With transition-state theory on r2SCAN+rVV10, we obtain for the reaction C2F3O2* + H2 → CF3COOH + H* at a full inhibitor layer of CF3COOH (bound by CF3COOH + NH2* → C2O2F3* + NH3; 3.4 per nm²) on amorphous Si3N4 with 4.3×10¹⁴ cm⁻² NH2 and 4.3×10¹⁴ cm⁻² NH (surface cell area 1.16 nm², p = 10 Pa) (remark: this method missed its lab check on layers' densities and losses; its edge-sharing tetrahedra may be unusually reactive; one patch of a glass that a learned potential made; the slab has a lower form) a log10 of the first-order rate constant for desorption of the gaseous product in s⁻¹ at 250 °C of 9.3 and a lg of the reactive collision probability at the surface at 250 °C of -21.6.
Calculations on the reaction O-H* + HfCl4 → O-HfCl3* + HCl at a full inhibitor layer of HCOOH (bound by HCOOH + OH* → CHO2* + H2O; 4.1 per nm²), less one molecule per cell, on amorphous SiO2 with 4.1 OH per nm² (1.45 nm² cell, gas at 10 Pa) with transition-state theory on r2SCAN+rVV10 (remark: not checked against measurements; one patch of a glass that a learned potential made; the slab has a lower form; with estimated vibrations) yield a log10 of the first-order rate constant for desorption of the gaseous product in s⁻¹ at 250 °C of 12.0 and a lg of the reactive collision probability at the surface at 250 °C of 0.0.